DFT results

[HSE06 on r2SCAN geometries] amorphous InGaZnO4 cooled from the melt at 3 K/ps, O atom (bonded to 2 In and 2 Ga; to 2 In and 1 Ga without the defect; 3.41 Å from the defect) at an O vacancy with one H 4.4 Å away (charge +1; as H on metal; the missing O was bonded to 2 Ga and 1 Zn; the metals nearest to the vacant site are Ga at 1.8 Å, Ga at 2.0 Å, Zn at 2.7 Å, Zn at 2.9 Å and Zn at 3.2 Å) (remark: such values missed their lab check; a learned potential made the glass): quadrupole coupling C_Q of ¹⁷O = -2.37 MHz
[LAK on r2SCAN geometries] amorphous In2O3, O atom (bonded to 3 In; 2.82 Å from the defect) at interstitial H (charge -1; as a hydroxyl; nearest metals In at 2.5 Å, In at 2.6 Å, In at 2.8 Å, In at 2.8 Å and In at 3.0 Å) (remark: such values missed their lab check; a learned potential made the glass; it may ionize in a larger cell; metals trap two of the electrons, and in HSE06 such forms are almost never as stable as charge +1; includes a lasting rearrangement of the glass): quadrupole coupling C_Q of ¹⁷O = 3.12 MHz
[HSE06 on r2SCAN geometries] amorphous Ga2O3 (a-Ga2O3), O atom (bonded to 3 Ga at 1.84 to 1.93 Å), undefected host, quenched structure no. 6 (remark: such values missed their lab check; a learned potential made the glass): quadrupole coupling C_Q of ¹⁷O = 5.53 MHz
[LAK on r2SCAN geometries] amorphous In-Zn oxide (In:Zn = 1:2), O atom (bonded to 1 In and 2 Zn; to 2 In and 2 Zn without the defect; 3.21 Å from the defect) at interstitial H (charge -1; as H on metal; nearest metals Zn at 1.6 Å, Zn at 1.9 Å, In at 2.2 Å, Zn at 3.0 Å and In at 3.4 Å) (remark: such values missed their lab check; a learned potential made the glass; usually not the lowest form at this charge): quadrupole coupling C_Q of ¹⁷O = 4.09 MHz
[r²SCAN] amorphous Ga-Zn oxide (Ga:Zn = 1:5), O atom (bonded to 4 Zn; 2.99 Å from the defect) at interstitial H (charge -1; as H on metal; nearest metals Zn at 1.7 Å, Zn at 2.0 Å, Zn at 2.4 Å, Zn at 2.5 Å and Zn at 2.9 Å) (remark: such values missed their lab check; a learned potential made the glass; usually not the lowest form at this charge): quadrupole coupling C_Q of ¹⁷O = -1.23 MHz, field-gradient asymmetry η = 0.21
[HSE06 on r2SCAN geometries] amorphous In-Ga oxide (In:Ga = 2:1), O atom (bonded to 2 In and 1 Ga at 1.95 to 2.13 Å), defect-free, quenched sample 6 (remark: such values missed their lab check; a learned potential made the glass): quadrupole coupling C_Q of ¹⁷O = 6.20 MHz
[r²SCAN] In-Zn-O in the amorphous phase (In:Zn at. ratio 5:1), O atom (bonded to 4 In at 2.16 to 2.40 Å), undefected host, quenched structure no. 5 (remark: such values missed their lab check; a learned potential made the glass): quadrupole coupling C_Q of ¹⁷O = 2.81 MHz, field-gradient asymmetry η = 0.81
[HSE06 on r2SCAN geometries] Ga-Zn-O in the amorphous phase (Ga:Zn at. ratio 2:1), O atom (bonded to 2 Ga and 1 Zn at 1.81 to 2.05 Å), undefected host, quenched structure no. 6 (remark: such values missed their lab check; a learned potential made the glass): quadrupole coupling C_Q of ¹⁷O = 4.49 MHz
[HSE06 on r2SCAN geometries] In-Zn-O in the amorphous phase (In:Zn at. ratio 1:3), O atom (bonded to 1 In and 3 Zn at 1.93 to 2.18 Å), undefected host, quenched structure no. 7 (remark: such values missed their lab check; a learned potential made the glass): quadrupole coupling C_Q of ¹⁷O = -1.48 MHz
[HSE06 on r2SCAN geometries] In-Zn-O in the amorphous phase (In:Zn at. ratio 1:5), O atom (bonded to 1 In and 3 Zn; 3.33 Å from the defect) at two interstitial H from a split H2 (charge 0; as one H on metal and a hydroxyl; the metals nearest to either H are Zn at 1.6 Å, Zn at 2.4 Å, Zn at 2.5 Å, In at 2.6 Å and In at 2.7 Å) (remark: such values missed their lab check; a learned potential made the glass; includes a lasting rearrangement of the glass): quadrupole coupling C_Q of ¹⁷O = -2.11 MHz
[HSE06 on r2SCAN geometries] amorphous multicomponent oxide with In, Ga and Zn cations in a mole ratio of 2:1:3, O atom (bonded to 1 In and 3 Zn; 2.82 Å from the defect) at interstitial H (charge -1; as H on metal; nearest metals Zn at 1.7 Å, In at 1.8 Å, Zn at 2.7 Å, Zn at 2.8 Å and Zn at 3.0 Å) (remark: such values missed their lab check; a learned potential made the glass; usually not the lowest form at this charge; includes a lasting rearrangement of the glass): quadrupole coupling C_Q of ¹⁷O = -3.28 MHz
[HSE06 on r2SCAN geometries] amorphous multicomponent oxide with In, Ga and Zn cations in a mole ratio of 4:1:1, O atom (bonded to 4 In; 2.92 Å from the defect) at an O vacancy with one H 2.6 Å away (charge -1; as H on metal; the missing O was bonded to 3 In and 1 Zn; the metals nearest to the vacant site are Ga at 1.7 Å, In at 1.7 Å, In at 2.5 Å, In at 2.9 Å and Zn at 3.2 Å) (remark: such values missed their lab check; a learned potential made the glass; metals trap two of the electrons, and in HSE06 such forms are almost never as stable as charge +1): quadrupole coupling C_Q of ¹⁷O = 1.95 MHz